First-principles data

crystal & system & functional & remark & result \\
\hline
one Cl atom on free-standing graphene with a divacancy & where it lands & RPBE-D3(0) on r2SCAN+rVV10 geometries & the spin state depends on the k-mesh & net spin moment 0.00 μB \\
a 6-atom Au cluster on β-Si3N4(10-10) with 4.5 NH2 and 4.5 NH per nm² & lowest form found, unreacted with the surface & PBEsol & the same calculation in r2SCAN+rVV10 missed its lab check & energy per atom relative to the bulk metal 1.01 eV; binding energy per atom against free atoms (positive if bound) 2.72 eV; energy to split into adsorbed clusters of 4 and 2 atoms 0.38 eV; energy to split into adsorbed clusters of 3 and 3 atoms 1.68 eV \\
a-InGaZnO (In:Ga:Zn = 2:1:3) & Zn atom (bonded to 4 O; 2.33 Å from the defect) at interstitial H (charge -1; as a hydroxyl; nearest metals Zn at 2.1 Å, Zn at 2.3 Å, Zn at 2.4 Å, In at 2.5 Å and In at 2.7 Å) & r2SCAN & such values missed their lab check; a learned potential made the glass; the structure isn't a minimum in HSE06; metals trap two of the electrons, and in HSE06 such forms are almost never as stable as charge +1; includes a lasting rearrangement of the glass & quadrupole coupling C_Q of ⁶⁷Zn 28.0 MHz; field-gradient asymmetry η 0.42 \\
tungsten growth reaction WCl$_5$(gas) + 5/4 Si$_2$H$_6$(gas) → W(solid) + 5/2 SiCl$_2$(gas) + 15/4 H$_2$(gas) & - & r2SCAN+rVV10//rev-vdW-DF2 & this method missed its lab check, putting depositions too far uphill & electronic reaction energy 0.82 eV; reaction free energy with each gas at 1 bar (200 °C) -1.83 eV; reaction free energy with each gas at 1 bar (300 °C) -2.32 eV; reaction free energy with each gas at 1 bar (400 °C) -2.82 eV \\